Computed values

| compound | symmetry | system | functional | result |
|---|---|---|---|---|
| GdNbO4 | C2/c | (11-1) surface, ending in O over Gd, from the bulk band edges | HSE06 | electron affinity 1.30 eV |
| MnAl$_{0.25}$Ga$_{0.75}$ | P4/mmm, no. 123 | random solid solution | r2SCAN | mean nearest neighbour distances (Mn–Al) 2.68 Å; mean nearest neighbour distances (Mn–Ga) 2.68 Å; mean nearest neighbour distances (Al–Al) 2.76 Å; mean nearest neighbour distances (Al–Ga) 2.76 Å; mean nearest neighbour distances (Ga–Ga) 2.79 Å |